Computed values

Crystal & Symmetry & Functional & Result \\
\hline
ErTmO$_{2}$Se & P2$_{1}$/m & r2SCAN & number of 4p electrons per selenium atom in filled states 4.8; barycentre of the filled part of the Se 4p band referenced to the valence band edge E$_{v}$ -1.47 eV \\
La2MnNi4Ge3 & P-4m2 & r2SCAN & net magnetic moment μ 0.00 μB per atom \\
Rb$_{2}$LiAl$_{3}$H$_{12}$ & R-3m & r2SCAN shifted to the HSE06 gap & absorption threshold for vertical transitions at α = 1 μm⁻¹ 4.98 eV; calculated absorption onset energy minus bandgap 0.79 eV; absorption threshold for vertical transitions at α = 10 μm⁻¹ 5.19 eV; α$_{dir}$(589 nm) 0.00 per μm; ideal solar cell efficiency for a 0.5 μm thick absorber with direct absorption only 0.0 % \\
LiCuMnCl$_{6}$ & P4$_{2}$nm & r2SCAN+U & E(VB) − E(VB−1) in the spin channel of the valence-band maximum 0.16 eV \\